First-principles data

[HSE06 on r2SCAN+rVV10 geometries] a free-standing (010) film of 6 cation layers cut from polar orthorhombic (Pca21) HfO2, polar axis c, with 1 × (O added as a peroxide) on each face per 26 Å² cell (remark: not checked against measurements; the k-mesh can miss a band edge): ionisation energy (mean of both faces) = 8.19 eV, electron affinity (mean of both faces) = 2.51 eV, computed band gap (counting any surface states) = 5.68 eV